Calculated properties

formula; space group; case; theory; density of electronic states g(E) within roughly 0.2 eV on either side of the Fermi level [states/eV per atom]
CSi3; P-4m2; +2.25% shear deformation between [100] and [001]; r²SCAN; 0.103